Calculated properties

Calculations on In<sub>4</sub>SiGeS<sub>2</sub>Te<sub>4</sub> (space group Amm2) with LDA (remark: doubtful: it includes the strain energy of another functional's geometry) yield an energy relative to the composition-weighted average of In<sub>2</sub>GeSTe<sub>2</sub> and In<sub>2</sub>SiSTe<sub>2</sub> in their I4mm forms of -1.217 meV atom⁻¹.